Q: What does r²SCAN give for orthorhombic AlZn$_{2}$Au$_{2}$ [Cmc2$_{1}$, no. 36]?
A: The reflectance (λ = 450 nm) is 64 %, the reflectance (λ = 550 nm) is 63 %, the reflectance (λ = 633 nm) is 66 % and the reflectance (λ = 650 nm) is 68 %.

Q: What does r²SCAN give for tetragonal AlCu$_{6}$Si [P4/mmm, no. 123]?
A: The reflectance (λ = 450 nm) is 53 %, the reflectance (λ = 550 nm) is 59 %, the reflectance (λ = 633 nm) is 72 % and the reflectance (λ = 650 nm) is 72 %.

Q: What does r²SCAN give for tetragonal Zn$_{4}$PdLa$_{2}$Si$_{3}$ [P$\bar{4}$m2, no. 115]?
A: The reflectance (λ = 450 nm) is 53 %, the reflectance (λ = 550 nm) is 55 %, the reflectance (λ = 633 nm) is 53 % and the reflectance (λ = 650 nm) is 53 %.

Task: estimate the r2SCAN+rVV10 result for rhombohedral Y$_{8}$P$_{3}$Te$_{4}$Se [R$\bar{3}$m, no. 166].
Answer: reflectance (λ = 450 nm) 26 %, reflectance (λ = 550 nm) 25 %, reflectance (λ = 633 nm) 25 % and reflectance (λ = 650 nm) 26 %

Q: What does r²SCAN give for rhombohedral ZnPd$_{2}$MgSc$_{4}$ [R$\bar{3}$m, no. 166]?
A: The reflectance (λ = 450 nm) is 39 %, the reflectance (λ = 550 nm) is 33 %, the reflectance (λ = 633 nm) is 41 % and the reflectance (λ = 650 nm) is 45 %.

Q: What does r2SCAN+rVV10 give for Sr3Ag2Sb4 [C2/m]?
A: The reflectance (λ = 450 nm) is 43 %, the reflectance (λ = 550 nm) is 37 %, the reflectance (λ = 633 nm) is 39 % and the reflectance (λ = 650 nm) is 40 %.

Q: What does r²SCAN give for rhombohedral InNi$_{8}$La$_{3}$ [R3m, no. 160]?
A: The reflectance (λ = 450 nm) is 52 %, the reflectance (λ = 550 nm) is 55 %, the reflectance (λ = 633 nm) is 56 % and the reflectance (λ = 650 nm) is 55 %.

Task: estimate the r²SCAN result for orthorhombic Rh$_{2}$Ca$_{3}$P$_{3}$ [Cmcm, no. 63].
Answer: reflectance (λ = 450 nm) 35 %, reflectance (λ = 550 nm) 37 %, reflectance (λ = 633 nm) 43 % and reflectance (λ = 650 nm) 44 %

Task: estimate the r²SCAN result for hexagonal Zn$_{3}$Mn [P6$_{3}$/mmc, no. 194].
Answer: reflectance (λ = 450 nm) 54 %, reflectance (λ = 550 nm) 48 %, reflectance (λ = 633 nm) 56 % and reflectance (λ = 650 nm) 59 %

Q: What does r²SCAN give for tetragonal Ag$_{5}$SeF$_{4}$ [I4/m, no. 87]?
A: The reflectance (λ = 450 nm) is 13 %, the reflectance (λ = 550 nm) is 13 %, the reflectance (λ = 633 nm) is 14 % and the reflectance (λ = 650 nm) is 14 %.

Task: estimate the r²SCAN result for Sr2CaSn6 [C2/m].
Answer: reflectance (λ = 450 nm) 57 %, reflectance (λ = 550 nm) 59 %, reflectance (λ = 633 nm) 58 % and reflectance (λ = 650 nm) 58 %

Task: estimate the r²SCAN result for orthorhombic NbCuS$_{3}$ [Cmcm, no. 63].
Answer: reflectance (λ = 450 nm) 45 %, reflectance (λ = 550 nm) 44 %, reflectance (λ = 633 nm) 43 % and reflectance (λ = 650 nm) 42 %

Q: What does r²SCAN give for CuAl2-type dimolybdenum boride?
A: The reflectance (λ = 450 nm) is 52 %, the reflectance (λ = 550 nm) is 56 %, the reflectance (λ = 633 nm) is 55 % and the reflectance (λ = 650 nm) is 55 %.

Q: What does r2SCAN+rVV10 give for orthorhombic AgSrCl$_{4}$ [Pmmn, no. 59]?
A: The reflectance (λ = 450 nm) is 6 %, the reflectance (λ = 550 nm) is 18 %, the reflectance (λ = 633 nm) is 26 % and the reflectance (λ = 650 nm) is 27 %.

Q: What does r²SCAN give for trigonal Rh$_{12}$Sr$_{2}$P$_{7}$ [P$\bar{3}$, no. 147]?
A: The reflectance (λ = 450 nm) is 52 %, the reflectance (λ = 550 nm) is 51 %, the reflectance (λ = 633 nm) is 54 % and the reflectance (λ = 650 nm) is 54 %.

Task: estimate the r²SCAN result for tetragonal InAu$_{6}$Cu [P4/mmm, no. 123].
Answer: reflectance (λ = 450 nm) 51 %, reflectance (λ = 550 nm) 51 %, reflectance (λ = 633 nm) 79 % and reflectance (λ = 650 nm) 84 %

Task: estimate the r2SCAN+rVV10 result for La4PdPtI2 [P2/m].
Answer: reflectance (λ = 450 nm) 29 %, reflectance (λ = 550 nm) 31 %, reflectance (λ = 633 nm) 37 % and reflectance (λ = 650 nm) 39 %

Task: estimate the r²SCAN result for orthorhombic AuIrMg$_{4}$La$_{2}$ [Amm2, no. 38].
Answer: reflectance (λ = 450 nm) 57 %, reflectance (λ = 550 nm) 57 %, reflectance (λ = 633 nm) 58 % and reflectance (λ = 650 nm) 57 %

Task: estimate the r2SCAN+U+rVV10 result for K3Cu2Br7 [I4/mmm].
Answer: reflectance (λ = 450 nm) 1 %, reflectance (λ = 550 nm) 5 %, reflectance (λ = 633 nm) 11 % and reflectance (λ = 650 nm) 18 %

Q: What does r²SCAN give for tetragonal Ir$_{2}$WNb [P4/mmm, no. 123]?
A: The reflectance (λ = 450 nm) is 57 %, the reflectance (λ = 550 nm) is 57 %, the reflectance (λ = 633 nm) is 53 % and the reflectance (λ = 650 nm) is 52 %.

Task: estimate the r²SCAN result for monoclinic Al$_{11}$CoLa [C2/m, no. 12].
Answer: reflectance (λ = 450 nm) 69 %, reflectance (λ = 550 nm) 71 %, reflectance (λ = 633 nm) 73 % and reflectance (λ = 650 nm) 73 %

Q: What does r²SCAN give for monoclinic Al$_{7}$Zn$_{4}$Y$_{3}$ [C2/m, no. 12]?
A: The reflectance (λ = 450 nm) is 60 %, the reflectance (λ = 550 nm) is 59 %, the reflectance (λ = 633 nm) is 58 % and the reflectance (λ = 650 nm) is 58 %.

Q: What does r²SCAN give for orthorhombic Pt$_{4}$Sc$_{2}$GeSi [Amm2, no. 38]?
A: The reflectance (λ = 450 nm) is 53 %, the reflectance (λ = 550 nm) is 50 %, the reflectance (λ = 633 nm) is 49 % and the reflectance (λ = 650 nm) is 48 %.

Task: estimate the r²SCAN result for orthorhombic PtMgO$_{2}$ [Cmmm, no. 65].
Answer: reflectance (λ = 450 nm) 36 %, reflectance (λ = 550 nm) 50 %, reflectance (λ = 633 nm) 62 % and reflectance (λ = 650 nm) 63 %

Q: What does r²SCAN give for orthorhombic Pd$_{2}$Ca$_{2}$P [Immm, no. 71]?
A: The reflectance (λ = 450 nm) is 40 %, the reflectance (λ = 550 nm) is 52 %, the reflectance (λ = 633 nm) is 54 % and the reflectance (λ = 650 nm) is 53 %.

Task: estimate the r²SCAN result for trigonal VNbGeC [P$\bar{3}$m1, no. 164].
Answer: reflectance (λ = 450 nm) 46 %, reflectance (λ = 550 nm) 49 %, reflectance (λ = 633 nm) 53 % and reflectance (λ = 650 nm) 53 %

Q: What does r2SCAN+rVV10 give for Bi3Te2S [P-3m1]?
A: The reflectance (λ = 450 nm) is 65 %, the reflectance (λ = 550 nm) is 58 %, the reflectance (λ = 633 nm) is 53 % and the reflectance (λ = 650 nm) is 52 %.

Q: What does r²SCAN give for hexagonal zirconium nitride [P6$_{3}$/mmc, no. 194]?
A: The reflectance (λ = 450 nm) is 30 %, the reflectance (λ = 550 nm) is 30 %, the reflectance (λ = 633 nm) is 46 % and the reflectance (λ = 650 nm) is 49 %.

Q: What does r²SCAN give for orthorhombic AlIn$_{3}$Nb$_{12}$ [Pmmm, no. 47]?
A: The reflectance (λ = 450 nm) is 57 %, the reflectance (λ = 550 nm) is 57 %, the reflectance (λ = 633 nm) is 60 % and the reflectance (λ = 650 nm) is 60 %.

Q: What does r²SCAN give for hexagonal Al$_{3}$AgSc$_{3}$Si$_{2}$ [P$\bar{6}$2m, no. 189]?
A: The reflectance (λ = 450 nm) is 54 %, the reflectance (λ = 550 nm) is 53 %, the reflectance (λ = 633 nm) is 54 % and the reflectance (λ = 650 nm) is 55 %.

Task: estimate the r²SCAN result for In3O3N [Ima2].
Answer: reflectance (λ = 450 nm) 17 %, reflectance (λ = 550 nm) 17 %, reflectance (λ = 633 nm) 16 % and reflectance (λ = 650 nm) 16 %

Q: What does r²SCAN give for orthorhombic PtRh$_{5}$Ta$_{6}$ [Immm, no. 71]?
A: The reflectance (λ = 450 nm) is 57 %, the reflectance (λ = 550 nm) is 59 %, the reflectance (λ = 633 nm) is 54 % and the reflectance (λ = 650 nm) is 53 %.